First-principles data

Calculations on Ca$_2$Mg$_4$SbBi$_3$ in P3m1, #156 with PET-OMAD-S (machine-learned potential) yield a B$_0$ of 37 GPa.

With DFT-PBEsol, we obtain for bismuth scandium oxide in P4mm, #99 (P = 16 GPa) a softest optical mode frequency at q = 0 (negative if unstable) of -92.13 1/cm.